{"formula": "VCo2Sn", "sg": "Fm-3m", "case": "(110) surface, film thickness 4.3 Å", "xc": "PBE", "spin polarization near E_F [%]": -1.23}